According to RPBE, Mn-alloyed Rh(111), with a top-layer Mn fraction of 0.25 (remark: the added element's arrangement is assumed) has an E$_{vac}$ − E$_F$ of 4.74 eV.

At the PBEsol level, Mo(110) with Ge in a quarter of its top layer (remark: the added element's arrangement is assumed) shows an E$_{vac}$ − E$_F$ of 4.54 eV.